Calculated properties

We ran r²SCAN+U on monoclinic FePO$_{4}$·2H$_{2}$O and found that its electron density-of-states effective mass is 14 mₑ, its effective DOS N$_{c}$ (T = 300 K) is 1.4e+21 cm^-3, its energy difference from the first conduction band to the next with the same spin is 0.01 eV, its effective mass (holes) is 5.5 mₑ, its m$_{dh}$* is 5.5 mₑ and its 300 K effective density of valence-band states N$_{V}$ is 3.2e+20 cm^-3.

We ran r²SCAN+U on CuCoPdO4 (Imma) and found that its electron density-of-states effective mass is 1.2 mₑ, its effective DOS N$_{c}$ (T = 300 K) is 3.2e+19 cm^-3, its energy distance from the lowest conduction band to the next is 0.11 eV, its effective mass (holes) is 4.4 mₑ, its m$_{dh}$* is 4.4 mₑ and its 300 K effective density of valence-band states N$_{V}$ is 2.3e+20 cm^-3.

We ran r²SCAN on cubic Ba$_{2}$PuZrO$_{6}$ (Fm$\bar{3}$m) and found that its electron density-of-states effective mass is 40 mₑ, its effective DOS N$_{c}$ (T = 300 K) is 6.3e+21 cm^-3, its energy difference from the first conduction band to the next with the same spin is 0.00 eV, its m$_{dh}$* is 37 mₑ, its 300 K effective density of valence-band states N$_{V}$ is 5.6e+21 cm^-3 and its energy offset ΔE to the next same-spin valence band is 0.24 eV.

When monoclinic MgTeO$_{4}$ (P2$_{1}$/c) is calculated with r²SCAN, the electron density-of-states effective mass is 0.45 mₑ, the effective DOS N$_{c}$ (T = 300 K) is 7.5e+18 cm^-3, the energy distance from the lowest conduction band to the next is 3.02 eV, the effective mass (holes) is 2.0 mₑ, the m$_{dh}$* is 2.0 mₑ and the 300 K effective density of valence-band states N$_{V}$ is 6.9e+19 cm^-3.

We ran r²SCAN+rVV10 on monoclinic C$_{2}$H$_{3}$ON$_{5}$ (P2$_{1}$/m) and found that its electron density-of-states effective mass is 6.1 mₑ, its effective DOS N$_{c}$ (T = 300 K) is 3.7e+20 cm^-3, its energy distance from the lowest conduction band to the next is 0.01 eV, its effective mass (holes) is 6.3 mₑ, its m$_{dh}$* is 16 mₑ and its 300 K effective density of valence-band states N$_{V}$ is 1.6e+21 cm^-3.

When Ba2ZnO3 (C2/c) is calculated with r²SCAN, the electron density-of-states effective mass is 0.42 mₑ, the effective DOS N$_{c}$ (T = 300 K) is 6.8e+18 cm^-3, the energy distance from the lowest conduction band to the next is 0.99 eV, the effective mass (holes) is 5.8 mₑ, the m$_{dh}$* is 12 mₑ and the 300 K effective density of valence-band states N$_{V}$ is 1e+21 cm^-3.

We ran r²SCAN on tetragonal SrEuCu$_{2}$S$_{2}$F$_{2}$ (P4mm) and found that its electron density-of-states effective mass is 0.22 mₑ, its effective DOS N$_{c}$ (T = 300 K) is 2.6e+18 cm^-3, its energy difference from the first conduction band to the next with the same spin is 0.43 eV, its absolute energy difference between the majority- and minority-spin conduction band edges is 0.19 eV, its m$_{dh}$* is 29 mₑ and its 300 K effective density of valence-band states N$_{V}$ is 3.8e+21 cm^-3.

When monoclinic potassium disilicate (Cc) is calculated with r²SCAN, the electron density-of-states effective mass is 0.51 mₑ, the effective DOS N$_{c}$ (T = 300 K) is 9.3e+18 cm^-3, the energy distance from the lowest conduction band to the next is 1.72 eV, the m$_{dh}$* is 14 mₑ, the 300 K effective density of valence-band states N$_{V}$ is 1.3e+21 cm^-3 and the energy offset between the first and second valence bands is 0.00 eV.

When orthorhombic Sm$_{2}$GaSbO$_{7}$ (Imma) is calculated with r²SCAN, the electron density-of-states effective mass is 0.37 mₑ, the effective DOS N$_{c}$ (T = 300 K) is 5.6e+18 cm^-3, the energy distance from the lowest conduction band to the next is 1.41 eV, the effective mass (holes) is 3.0 mₑ, the m$_{dh}$* is 4.7 mₑ and the 300 K effective density of valence-band states N$_{V}$ is 2.6e+20 cm^-3.

When ZrO2 (Pca21) is calculated with r²SCAN, the electron density-of-states effective mass is 9.2 mₑ, the effective DOS N$_{c}$ (T = 300 K) is 7e+20 cm^-3, the energy distance from the lowest conduction band to the next is 0.00 eV, the effective mass (holes) is 2.2 mₑ, the m$_{dh}$* is 2.7 mₑ and the 300 K effective density of valence-band states N$_{V}$ is 1.1e+20 cm^-3.

We ran r²SCAN+rVV10 on trigonal CsRb$_{2}$Br$_{3}$ (P$\bar{3}$m1) and found that its electron density-of-states effective mass is 0.38 mₑ, its effective DOS N$_{c}$ (T = 300 K) is 5.9e+18 cm^-3, its energy distance from the lowest conduction band to the next is 1.28 eV, its effective mass (holes) is 3.5 mₑ, its m$_{dh}$* is 6.9 mₑ and its 300 K effective density of valence-band states N$_{V}$ is 4.5e+20 cm^-3.

When trigonal Pd$_{2}$ZrO$_{6}$ (P$\bar{3}$1m) is calculated with r²SCAN, the electron density-of-states effective mass is 4.8 mₑ, the effective DOS N$_{c}$ (T = 300 K) is 2.6e+20 cm^-3, the energy distance from the lowest conduction band to the next is 0.00 eV, the effective mass (holes) is 3.0 mₑ, the m$_{dh}$* is 6.7 mₑ and the 300 K effective density of valence-band states N$_{V}$ is 4.3e+20 cm^-3.

When Pd2P2O7 (C2/m) is calculated with r²SCAN, the electron density-of-states effective mass is 2.4 mₑ, the effective DOS N$_{c}$ (T = 300 K) is 9.4e+19 cm^-3, the energy distance from the lowest conduction band to the next is 0.63 eV, the effective mass (holes) is 4.8 mₑ, the m$_{dh}$* is 7.6 mₑ and the 300 K effective density of valence-band states N$_{V}$ is 5.3e+20 cm^-3.

When tetragonal K$_{4}$Ru$_{2}$OF$_{10}$ (I4/mmm) is calculated with r²SCAN, the electron density-of-states effective mass is 29 mₑ, the effective DOS N$_{c}$ (T = 300 K) is 4e+21 cm^-3, the energy distance from the lowest conduction band to the next is 0.00 eV, the effective mass (holes) is 13 mₑ, the m$_{dh}$* is 15 mₑ and the 300 K effective density of valence-band states N$_{V}$ is 1.5e+21 cm^-3.

We ran r²SCAN+rVV10 on Na2PuSe3 (C2/m) and found that its electron density-of-states effective mass is 9.2 mₑ, its effective DOS N$_{c}$ (T = 300 K) is 7e+20 cm^-3, its energy difference from the first conduction band to the next with the same spin is 0.00 eV, its effective mass (holes) is 2.1 mₑ, its m$_{dh}$* is 4.0 mₑ and its 300 K effective density of valence-band states N$_{V}$ is 2e+20 cm^-3.

When Ba2CrO3Cl (P4/nmm) is calculated with r²SCAN+U, the electron density-of-states effective mass is 1.2 mₑ, the effective DOS N$_{c}$ (T = 300 K) is 3.5e+19 cm^-3, the energy difference from the first conduction band to the next with the same spin is 0.54 eV, the effective mass (holes) is 4.1 mₑ, the m$_{dh}$* is 5.4 mₑ and the 300 K effective density of valence-band states N$_{V}$ is 3.1e+20 cm^-3.

When orthorhombic Na$_{2}$BiAcF$_{8}$ (Pmmm) is calculated with r²SCAN, the electron density-of-states effective mass is 1.1 mₑ, the effective DOS N$_{c}$ (T = 300 K) is 2.8e+19 cm^-3, the energy distance from the lowest conduction band to the next is 0.91 eV, the effective mass (holes) is 3.1 mₑ, the m$_{dh}$* is 4.5 mₑ and the 300 K effective density of valence-band states N$_{V}$ is 2.4e+20 cm^-3.

When monoclinic (NH$_{4}$)$_{2}$VOF$_{4}$·H$_{2}$O (P2$_{1}$/c) is calculated with r²SCAN+U+rVV10, the electron density-of-states effective mass is 16 mₑ, the effective DOS N$_{c}$ (T = 300 K) is 1.7e+21 cm^-3, the energy difference from the first conduction band to the next with the same spin is 0.00 eV, the absolute energy difference between the majority- and minority-spin conduction band edges is 0.76 eV, the m$_{dh}$* is 25 mₑ and the 300 K effective density of valence-band states N$_{V}$ is 3.1e+21 cm^-3.

When orthorhombic RbAuSe$_{2}$ (Cmcm) is calculated with r²SCAN+rVV10, the electron density-of-states effective mass is 1.1 mₑ, the effective DOS N$_{c}$ (T = 300 K) is 2.9e+19 cm^-3, the energy distance from the lowest conduction band to the next is 0.00 eV, the effective mass (holes) is 1.5 mₑ, the m$_{dh}$* is 3.6 mₑ and the 300 K effective density of valence-band states N$_{V}$ is 1.7e+20 cm^-3.

When hexagonal AmReH$_{9}$ (P6$_{3}$/mmc) is calculated with r²SCAN, the electron density-of-states effective mass is 0.45 mₑ, the effective DOS N$_{c}$ (T = 300 K) is 7.5e+18 cm^-3, the energy difference from the first conduction band to the next with the same spin is 0.98 eV, the absolute energy difference between the majority- and minority-spin conduction band edges is 0.46 eV, the effective mass (holes) is 1.8 mₑ and the m$_{dh}$* is 1.5 mₑ.

We ran r²SCAN on rhombohedral cesium zinc borate fluoride (R32) and found that its electron density-of-states effective mass is 0.53 mₑ, its effective DOS N$_{c}$ (T = 300 K) is 9.8e+18 cm^-3, its energy distance from the lowest conduction band to the next is 3.30 eV, its effective mass (holes) is 2.2 mₑ, its m$_{dh}$* is 6.5 mₑ and its 300 K effective density of valence-band states N$_{V}$ is 4.2e+20 cm^-3.

We ran r²SCAN on triclinic Au$_{3}$ScO$_{6}$ (P$\bar{1}$) and found that its electron density-of-states effective mass is 6.0 mₑ, its effective DOS N$_{c}$ (T = 300 K) is 3.6e+20 cm^-3, its energy distance from the lowest conduction band to the next is 0.18 eV, its effective mass (holes) is 2.1 mₑ, its m$_{dh}$* is 2.2 mₑ and its 300 K effective density of valence-band states N$_{V}$ is 8.1e+19 cm^-3.

When cubic Fr$_{2}$LuAgF$_{6}$ (Fm$\bar{3}$m) is calculated with r²SCAN, the electron density-of-states effective mass is 0.45 mₑ, the effective DOS N$_{c}$ (T = 300 K) is 7.6e+18 cm^-3, the energy distance from the lowest conduction band to the next is 2.92 eV, the effective mass (holes) is 3.5 mₑ, the m$_{dh}$* is 19 mₑ and the 300 K effective density of valence-band states N$_{V}$ is 2.1e+21 cm^-3.

When monoclinic K$_{3}$BP$_{2}$ (C2/c) is calculated with r²SCAN+rVV10, the electron density-of-states effective mass is 1.3 mₑ, the effective DOS N$_{c}$ (T = 300 K) is 3.9e+19 cm^-3, the energy distance from the lowest conduction band to the next is 0.40 eV, the effective mass (holes) is 1.6 mₑ, the m$_{dh}$* is 1.7 mₑ and the 300 K effective density of valence-band states N$_{V}$ is 5.7e+19 cm^-3.

When rhombohedral NaCeSeS (R3m) is calculated with r²SCAN+rVV10, the electron density-of-states effective mass is 4.2 mₑ, the effective DOS N$_{c}$ (T = 300 K) is 2.2e+20 cm^-3, the energy difference from the first conduction band to the next with the same spin is 0.05 eV, the absolute energy difference between the majority- and minority-spin conduction band edges is 0.20 eV, the effective mass (holes) is 32 mₑ and the m$_{dh}$* is 22 mₑ.

We ran r²SCAN+rVV10 on cubic RuFr2Cl6 (Fm-3m) and found that its electron density-of-states effective mass is 12 mₑ, its effective DOS N$_{c}$ (T = 300 K) is 9.9e+20 cm^-3, its energy difference from the first conduction band to the next with the same spin is 0.00 eV, its absolute energy difference between the majority- and minority-spin conduction band edges is 1.18 eV, its effective mass (holes) is 16 mₑ and its m$_{dh}$* is 13 mₑ.

When KMnFe2Br8 (P1) is calculated with r²SCAN+U+rVV10, the electron density-of-states effective mass is 7.3 mₑ, the effective DOS N$_{c}$ (T = 300 K) is 5e+20 cm^-3, the energy difference from the first conduction band to the next with the same spin is 0.08 eV, the absolute energy difference between the majority- and minority-spin conduction band edges is 2.56 eV, the effective mass (holes) is 7.8 mₑ and the m$_{dh}$* is 5.3 mₑ.

We ran r²SCAN on Bi2W3O10(TeO3)2 (C2/c) and found that its electron density-of-states effective mass is 9.1 mₑ, its effective DOS N$_{c}$ (T = 300 K) is 6.9e+20 cm^-3, its energy distance from the lowest conduction band to the next is 0.00 eV, its effective mass (holes) is 6.2 mₑ, its m$_{dh}$* is 6.7 mₑ and its 300 K effective density of valence-band states N$_{V}$ is 4.4e+20 cm^-3.

We ran r²SCAN+U on monoclinic Zn$_{3}$MnF$_{8}$ (Cm) and found that its electron density-of-states effective mass is 0.51 mₑ, its effective DOS N$_{c}$ (T = 300 K) is 9.2e+18 cm^-3, its energy difference from the first conduction band to the next with the same spin is 2.41 eV, its effective mass (holes) is 21 mₑ, its m$_{dh}$* is 13 mₑ and its 300 K effective density of valence-band states N$_{V}$ is 1.2e+21 cm^-3.

When tetragonal LaBiCu$_{2}$O$_{2}$S$_{2}$ (P4mm) is calculated with r²SCAN, the electron density-of-states effective mass is 0.36 mₑ, the effective DOS N$_{c}$ (T = 300 K) is 5.5e+18 cm^-3, the energy distance from the lowest conduction band to the next is 0.95 eV, the effective mass (holes) is 2.2 mₑ, the m$_{dh}$* is 5.4 mₑ and the 300 K effective density of valence-band states N$_{V}$ is 3.1e+20 cm^-3.

When rhombohedral Ta$_{2}$O$_{3}$(SeO$_{4}$)$_{2}$ (R$\bar{3}$m) is calculated with r²SCAN+rVV10, the electron density-of-states effective mass is 1.6 mₑ, the effective DOS N$_{c}$ (T = 300 K) is 5.1e+19 cm^-3, the energy distance from the lowest conduction band to the next is 0.28 eV, the effective mass (holes) is 3.5 mₑ, the m$_{dh}$* is 18 mₑ and the 300 K effective density of valence-band states N$_{V}$ is 1.9e+21 cm^-3.

When monoclinic Cu$_{2}$(NO$_{3}$)$_{4}$·5H$_{2}$O (C2/c) is calculated with r²SCAN+rVV10, the electron density-of-states effective mass is 32 mₑ, the effective DOS N$_{c}$ (T = 300 K) is 4.6e+21 cm^-3, the energy difference from the first conduction band to the next with the same spin is 0.00 eV, the effective mass (holes) is 4.1 mₑ, the m$_{dh}$* is 9.8 mₑ and the 300 K effective density of valence-band states N$_{V}$ is 7.7e+20 cm^-3.